Computed values

Within HSE06 hybrid DFT, tetragonal BaRu2GeP (I4mm) is found to have a calculated band gap of 0.0 eV.
Within HSE06 hybrid DFT, cubic TaWCr2 (Fm-3m) is found to have a calculated band gap of 0.0 eV.